ScCr<sub>2</sub>C<sub>2</sub> (scandium chromium carbide) [Fddd, No. 70] | DFT (PBE) | E<sub>f</sub> -0.3 eV/atom
rock-salt GaN [Fm-3m] | DFT (PBEsol) | volumetric mass density 7.386 g/cc | average nearest-neighbor distance 2.111 Å | a 4.223 Å | average nearest-neighbor distance at the 6-coordinate Ga site 2.111 Å; vs experiment: GaN (P63mc): density 6.15 g/cm³ (298 K)
WMoSe4 [P-3m1] | GFN1-xTB (tight binding) | V/N 19 Å^3/atom
WSSe, sheet | LAK (remark: doubtful) | electron affinity (EA) 3.5 eV
ordered Ge<sub>0.75</sub>Si<sub>0.25</sub> [P3m1, No. 156], -1.5% biaxial strain in the (0001) plane | B3PW91 | calculated minimum vertical band gap 1.322 eV
MgFeO<sub>3</sub> (magnesium iron oxide) [R-3, No. 148], -2% biaxial strain in the (0001) plane | DFT (PBE) | a 4.855 Å | unit cell dimension c 13.96 Å | volumetric mass density 4.481 g/cc | average nearest-neighbor distance 1.900 Å | min. Fe–1NN distance 1.875 Å | first-shell Fe bond distance (max.) 1.890 Å
Y<sub>3</sub>Ge<sub>6</sub>N<sub>11</sub> [P4bm, No. 100], +1.5% biaxial strain in the (001) plane, other dimensions held | DFT (PBEsol) | average in-plane stress (tensile positive) 3.164 GPa
hexagonal close-packed rhenium | PBE+rVV10L | density of electronic states g(E) within roughly 0.2 eV on either side of the Fermi level 0.800 states/eV per atom | polarization-averaged intraband plasma energy 7.527 eV | ħω_p,ab 6.900 eV | Drude plasma energy ħω_p along the c axis 8.647 eV | direction-averaged ρλ 5.993 10⁻¹⁶ Ω m² | ρ<sub>0λ</sub> within the basal plane 7.101 10⁻¹⁶ Ω m²